First-principles data

Task: estimate the HSE06 result for Be2STe (I-42d) (+3.6% biaxial strain in the (001) plane).
Answer: calculated direct band gap 2.647 eV

Task: estimate the LDA result for ordered TaSnS3.5Se0.5 (P3m1) (uniaxial strain ε = +1.5% along [11-20]).
Answer: calculated electronic band gap 0.00 eV

Q: What does LDA give for AgCu2Al (Ama2) (remark: doubtful: it includes the strain energy of another functional's geometry)?
A: The E_form is -0.10 eV/atom.

Q: What does r2SCAN give for Cd3SSeTe (P3m1) (remark: without LO-TO splitting)?
A: The highest phonon wavenumber at q = 0 (without LO–TO splitting) is 267 cm^-1.

Q: What does HSE06 give for CaAg2GaGe (I4mm)?
A: The average DOS within approximately ±0.2 eV of the Fermi level is 0.341 states/eV per atom, the Hill shear modulus is 25.33 GPa, the E_Hill is 67.22 GPa, the elastic stiffness constant C11 is 103.5 GPa, the elastic stiffness constant C12 is 25.58 GPa and the elastic stiffness constant C13 is 57.82 GPa.

Q: What does r2SCAN give for V9Ti2Re (Cmmm) (under biaxial strain of +3% in the (010) plane, other dimensions fixed)?
A: The average DOS within approximately ±0.4 eV of the Fermi level is 1.481 states/eV per atom, the strain energy is 29.64 meV per atom and the mean in-plane normal stress in the tension-positive convention is 10.53 GPa.

Task: estimate the r2SCAN result for BaAu2GaGe (F222).
Answer: average volume per atom 23.2 Å³/atom

Task: estimate the vdW-DF3-opt1 result for K2AgSb (Cmcm) (-2.25% strain along [100], no Poisson relaxation).
Answer: strain energy 2.518 meV per atom and σ (uniaxial, tension positive) -1.038 GPa

Task: estimate the PBEsol result for Sc2S (P-3m1).
Answer: min. optical phonon freq. at Γ (imag. as negative) 179.9 cm^-1

Task: estimate the PBEsol result for Y3Li2Ag (P4/mmm).
Answer: average volume per atom 24.1 Å³/atom

Q: What does HSE06 give for LaYO2H2 (P-4m2) (remark: doubtful: it includes the strain energy of another functional's geometry)?
A: The E_form is -2.34 eV/atom.

Q: What does PET-OMat-S (machine-learned potential) give for Cu2CdSnSTe3 (Cm)?
A: The bulk elastic modulus is 47 GPa.